Computed values

Crystal & Space group & System & Theory & Result \\
\hline
InGa₂N₃ & P3m1 & Mg_Ga center (site 2 of 4), 8.33% Mg-doped & PBEsol & a 3.298 Å; lattice constant c 16.22 Å; average distance from the impurity site to the 4 nearest atoms 2.090 Å; relative change in mean atomic volume 0.323 % \\
ordered GaTe₀.₅Se₀.₅ & P6̄m2 & Sb_Te center, 1 out of 8 & PBE+D3(BJ) & a 3.941 Å; lattice constant c 16.05 Å; average distance from the impurity site to the 3 nearest atoms 2.618 Å; relative change in mean atomic volume -0.893 % \\